Computed values

Q: What does MACE-MPA-0 (machine-learned potential) give for TiTa2W3 in P2/m?
A: The Voigt–Reuss–Hill shear modulus is 80.56 GPa, the Young's modulus (Voigt–Reuss–Hill average) is 218.8 GPa, the νH is 0.358, the longitudinal wave velocity of the polycrystalline aggregate is 4.780 km s⁻¹, the aggregate shear-wave velocity VS is 2.250 km s⁻¹ and the elastic-constant Debye temperature TD is 294.9 K.